First-principles data

Nb2Ta2Li2AgKO12 in R3 | MACE-MPA-0 (machine-learned potential) (remark: doubtful: the cell and its end members may not have kept one structure) | ΔH_mix relative to AgLiTaNbO6 (R3) and KLiTaNbO6 (R3): 7.917 meV per atom